barium silver sulfide (BaAg2S2) (P-3m1) / M08-SO / calculated energy gap: 3.71 eV
intermetallic ZrRuFePb (F-43m), lattice parameters set to ZrRuFeSn values / r2SCAN+rVV10 / calculated energy gap: 0.00 eV
scandium indium gallium nitride (ScInGa2N4) (C2/m), lattice parameters set to ScInAl2N4 values / B3PW91 / calculated energy gap: 3.31 eV
rock-salt CaO (Fm-3m), +3% uniaxial strain along [110], other dimensions held / GLLB-SC / calculated energy gap: 7.25 eV [lab value: unstrained CaO (Fm-3m): band gap 6.9 eV (direct, from optical data)]
MgAs2O6 (P-31m) / DD-r2SCANH / calculated energy gap: 7.10 eV
Hf4CuZnN2 (P-6m2) / HSE / calculated energy gap: 0.00 eV
ZrPt2Se5Te (Cm) / HSE06+D3(BJ) / calculated energy gap: 0.54 eV
In3Al2P4Sb (R3m) / HSE03 (remark: doubtful: the gap is so narrow that the bands may be crossed or inverted) / calculated energy gap: 0.13 eV
MgB2C2 (Pnnm) / HSE / calculated energy gap: 2.22 eV
CsCl-type FeV / rSCAN (remark: doubtful) / calculated energy gap: 0.00 eV
intermetallic CaYPd2 (P4/mmm) / BLYP / calculated energy gap: 0.00 eV
Zn2GeSiP4 (I-42m), lattice parameters set to Zn2GeSiAs4 values / HISS+SOC / calculated energy gap: 1.08 eV
niobium vanadium fluoride (NbVF6) (I4/mmm) / HSE (remark: doubtful) / calculated energy gap: 2.21 eV
Sr2TeBr2 (R-3m) / HSE06+D3 / calculated energy gap: 3.70 eV
TiSi4C5 (I-4m2) / HSE / calculated energy gap: 1.79 eV
CsNaY2Se4 (P-6m2) / GGA-PBEsol / calculated energy gap: 1.68 eV
strontium cadmium iodide (Sr2CdI6) (P-31m), under an applied pressure of 4.5 GPa / B1WC / calculated energy gap: 2.96 eV
CuAgMnSbS4 (I-4) / r2SCAN+rVV10 / calculated energy gap: 0.00 eV
intermetallic Rh5Au (P4/mmm), lattice parameters set to Pt5Au values / HSE / calculated energy gap: 0.00 eV
B2 NiAl (Pm-3m), +2% uniaxial deformation along [110] / r²SCAN / calculated energy gap: 0.00 eV [lab value: unstrained NiAl (CsCl structure, Pm-3m): band gap 0 eV (metallic, no gap)]
magnesium tin oxide (MgSnO2) (I4mm) / GW (G₀W₀@r2SCAN) / calculated energy gap: 3.30 eV
cesium potassium bismuth fluoride (CsK2BiF6) (R3), under an applied pressure of 6 GPa / WC / calculated energy gap: 4.89 eV
Sc3Al3P2O6 (C2/m) / HSE / calculated energy gap: 2.27 eV
Sc6BiSb3Te2 (C2) / GGA-PBEsol (remark: doubtful: it relaxed to a cell whose proportions differ from the given one's by over 8%) / calculated energy gap: 0.00 eV
RbBeBr2Cl (Cmc21) / r2SCAN-L / calculated energy gap: 5.08 eV
intermetallic W2RhAl (I4/mmm) / GGA-PBEsol / calculated energy gap: 0.00 eV
intermetallic Sr2Ag3Al (Cm) / HSE / calculated energy gap: 0.00 eV
Mo2WSe6 (Cm), at 1.5 GPa / HSE06+D3 / calculated energy gap: 1.37 eV
AlB2 (P6/mmm), +1.2% uniaxial strain along [11-20] / r²SCAN / calculated energy gap: 0.00 eV
pyrite-type SiO2 / r²SCAN / calculated energy gap: 5.37 eV [lab value: SiO2 (quartz, P3121): band gap 9.0 eV (approximate)]
Al2S2ClBr (Cm) / rVV10 / calculated energy gap: 3.14 eV
tantalum selenide (Ta2Se5) (Cmmm) / HSE / calculated energy gap: 0.00 eV